Computed values

| compound | symmetry | system | theory | remark | result |
|---|---|---|---|---|---|
| Cr₄AlN₃ | P6₃/mmc | on the lattice of Ti4AlN3 | AM05 | - | density of electronic states g(E) within roughly 0.4 eV on either side of the Fermi level 0.821 states/eV per atom; spin polarization near the Fermi level 47.80 %; largest atomic spin magnetic moment 2.456 μB |
| MoFe₂Pt₃ | P4/mmm | -2.4% biaxial strain in the (001) plane, other dimensions held | BLYP | - | net magnetic moment μ 1.04 μ_B/atom |
| ZrNbAg₁₂Sb₂ | I4/mmm | - | vdW-DF-cx | - | theoretical electronic band gap 0.00 eV |
| C₆H₆N₄O₂ | P-1 | +3% biaxial strain in the (001) plane | r²SCAN+D3(BJ) | - | strain energy 1.447 meV per atom; mean in-plane stress σ∥ (positive = tensile) 0.826 GPa |
| RhBiSe | P2₁3 | +1% biaxial strain in the (111) plane | SevenNet-l3i5 (machine-learned potential) | - | strain energy 1.718 meV per atom; mean in-plane stress σ∥ (positive = tensile) 1.252 GPa |
| AlMo | I4₁/amd | - | PBEsol+SOC | - | average volume per atom 14.7 Å3/atom |
| NbRhAuZn | I-4m2 | - | PET-OMat-S (machine-learned potential) | without LO-TO splitting | ω_max(Γ) 194 1/cm |
| BaMnNiP₂ | I-4m2 | +4.5% shear strain between [001] and [100] | DFT-PBEsol | - | density of electronic states g(E) within roughly 0.2 eV on either side of the Fermi level 0.524 states/eV per atom; strain energy 6.240 meV per atom; shear stress σs 2.529 GPa |